Calculations on the (P_{Si} + V_{N}) complex in beta-silicon nitride (charge -3, spin 1/2, on the N site with 3 Si at a mean 1.74 Å, about Cs symmetry, nucleus: Si with 4 N at 1.63 to 1.78 Å, 4.07 Å from the atom with the most spin) with DD-PBE0 on HSE06 geometries (remark: its atoms moved far from the named sites) yield a N↑ − N↓ in the atom's Voronoi cell of 0.013 electrons.
With DD-PBE0 on HSE06 geometries, we obtain for La on Hf's site next to interstitial H in monoclinic HfO2 (space group P21/c) (charge +1, spin 1/2, about C1 symmetry, nucleus: Hf with 7 O at 2.02 to 2.47 Å, 2.05 Å from the atom with the most spin) a N↑ − N↓ in the atom's Voronoi cell of -0.013 electrons.